First-principles data

Experimentally, bulk BaZnOS (orthorhombic) has a band gap of 3.9 eV. HSE12 predicts that the (11-20) surface of BaZnOS [P3m1] (4.0 Å film) has a calculated bandgap of 3.96 eV.
HSE06 gives CaLa4Au5 [P4/mmm] a calculated bandgap of 0.00 eV.
HSE06 predicts that a (100)-oriented surface of BaTiNiAs2 [I-4m2] (8.0 Å slab) has a calculated bandgap of 0.00 eV.
When BaTiO3 (P4mm) is measured, the band gap is 3.3 eV (n-type). HSE06 predicts that tetragonal BaTiO3 [P4mm] has a calculated bandgap of 3.37 eV.